First-principles data

With DFT (r2SCAN), we obtain for KNa2CuO2 in I4mm, tetragonal a slope of E_g versus pressure of 64.3 meV/GPa, a calculated derivative of the band gap with respect to ln V of -2.81 eV, a calculated dE_g^dir/d ln V of -3.31 eV and a bulk modulus (K) of 43.7 GPa.

Calculations on CsRbTeF6 in P3, trigonal with DFT (r2SCAN) yield a slope of E_g versus pressure of -15.6 meV/GPa, a calculated derivative of the band gap with respect to ln V of 0.40 eV, a calculated dE_g^dir/d ln V of 0.46 eV and a bulk modulus (K) of 25.5 GPa.

With r²SCAN+U, we obtain for Ca2NbVO6 in P-1, triclinic a slope of E_g versus pressure of -14.9 meV/GPa, a calculated derivative of the band gap with respect to ln V of 2.62 eV, a calculated dE_g^dir/d ln V of 2.26 eV, a volume dependence of the magnetic moment, ∂ln m/∂ln V of 0.33 and a bulk modulus (K) of 176 GPa.

Calculations on Li4Be3(PO4)3Cl in P-43n with DFT (r2SCAN) yield a slope of E_g versus pressure of 65.4 meV/GPa, a calculated derivative of the band gap with respect to ln V of -4.79 eV, a calculated dE_g^dir/d ln V of -4.79 eV and a bulk modulus (K) of 73.2 GPa.

With r²SCAN+rVV10, we obtain for CH5NTeZn in Pbca, orthorhombic a slope of E_g versus pressure of 217 meV/GPa, a calculated derivative of the band gap with respect to ln V of -3.14 eV, a calculated dE_g^dir/d ln V of -3.17 eV and a bulk modulus (K) of 14.5 GPa.

Calculations on MgGeB2O6 in C2/c, monoclinic with DFT (r2SCAN) yield a slope of E_g versus pressure of 31.2 meV/GPa, a calculated derivative of the band gap with respect to ln V of -6.01 eV, a calculated dE_g^dir/d ln V of -6.93 eV and a bulk modulus (K) of 192 GPa.

Calculations on Ba4CaCu2Cr4F28 in C2, monoclinic with r²SCAN+U yield a slope of E_g versus pressure of 1.2 meV/GPa, a calculated derivative of the band gap with respect to ln V of -0.06 eV, a calculated dE_g^dir/d ln V of -0.20 eV, a volume dependence of the magnetic moment, ∂ln m/∂ln V of -0.29 and a bulk modulus (K) of 48.7 GPa.

Calculations on SbSI in Pnma, orthorhombic with r²SCAN+rVV10 yield a slope of E_g versus pressure of -88.7 meV/GPa, a calculated derivative of the band gap with respect to ln V of 1.54 eV, a calculated dE_g^dir/d ln V of 1.57 eV and a bulk modulus (K) of 17.3 GPa.